{"formula": "vanadium chromium hydride (V2CrH6)", "sg": "Immm, orthorhombic", "xc": "r²SCAN", "highest magnetic moment on any atom [μB]": 2.55, "volume magnetization μ_0M [T]": 0.00, "unsigned degree of spin polarisation at E_F [%]": 0.0}
{"formula": "Gd2Ir7 intermetallic", "sg": "R-3m, rhombohedral", "xc": "r²SCAN", "highest magnetic moment on any atom [μB]": 7.05, "volume magnetization μ_0M [T]": 1.02, "unsigned degree of spin polarisation at E_F [%]": 2, "energy of the lowest non-ferromagnetic order relative to the ferromagnetic state [meV per magnetic atom]": 2}